Simulation summary

With DD-PBE0 on HSE06 geometries, we obtain for a pair made of silicon on the zirconium site and a hydrogen interstitial (Si$_{\mathrm{Zr}}$–H$_{\mathrm{i}}$) in monoclinic zirconium oxide (charge 0, spin 1/2, about C1 symmetry, nucleus: O with 3 Zr at 2.10 to 2.20 Å, 2.63 Å from the atom with the most spin) (remark: this charge is never the stable one) an isotropic ¹⁷O hyperfine coupling a of -20.8 MHz, an axial ¹⁷O hyperfine coupling b (A∥ = a + 2b) of -4.20 MHz, a quadrupole coupling eQVzz/h of ¹⁷O of 0.90 MHz and a net spin on the atom (in its Voronoi cell) of 0.035 electrons.
With r2SCAN meta-GGA, we obtain for a V_O–Al complex (2 Al in place of 2 Hf adjacent to the vacancy) near the HfO$_2$/In$_2$O$_3$ interface (both amorphous) (1.0 Å deep in a-HfO$_2$, measured from interface 1) (remark: one site in one model; a metastable level in HSE06; involves a charge at which the stack's own anions bond to each other; the same calculation in HSE06 missed its lab check) a transition level above valence band of amorphous In2O3 (+2/+1) of 0.43 eV.
Calculations on an O atom (bonded to 2 Ga and 1 Zn; 3.69 Å from the defect) at an O vacancy (charge +2; the missing O was bonded to 2 Ga and 1 Zn; nearest metals Ga at 2.0 Å, Ga at 2.1 Å, Zn at 2.1 Å, Ga at 2.2 Å and Ga at 3.2 Å) in amorphous Ga-Zn oxide (Ga:Zn = 1:1) with r2SCAN meta-GGA (remark: not checked against measurements; a learned potential made the glass; includes a lasting rearrangement of the glass; without the cell's charged background, about 0.2 eV higher per unit of positive charge; with the core hole its sign may differ) yield an initial-state O 1s binding-energy shift (relative to its element's mean in the defect-free film) of 0.05 eV and an initial-state O 1s binding-energy shift (relative to the same atom without the defect) of 0.07 eV.
Calculations on an In atom (bonded to 5 O; 3.30 Å from the defect) at an O vacancy holding two H (charge 0; as two H on metals; the missing O was bonded to 1 In, 1 Ga and 2 Zn; nearest metals Zn at 1.9 Å, Zn at 2.0 Å, In at 2.2 Å, Ga at 2.3 Å and Ga at 3.6 Å) in amorphous oxide with a metal composition of In:Ga:Zn = 1:4:1 with r2SCAN meta-GGA (remark: such values missed their lab check, which had only other elements; a learned potential made the glass; includes a lasting rearrangement of the glass) yield a quadrupole coupling C_Q of ¹¹⁵In of -143 MHz and a field-gradient asymmetry η of 0.63.